DFT results

Crystal & Symmetry & Theory & Result \\
\hline
LiTiPtIn & F-43m & DFT-r2SCAN & formation energy per atom -0.75 eV per atom \\
ThCr2Si2-type Co$_{2}$LaSi$_{2}$ & - & DFT-r2SCAN & largest site-resolved magnetic moment 0.76 μ_B; saturation magnetization 0.00 T; absolute DOS spin polarization at E$_{F}$ 0.0 %; FM stabilisation energy against the most favourable competing order -25 meV per magnetic atom \\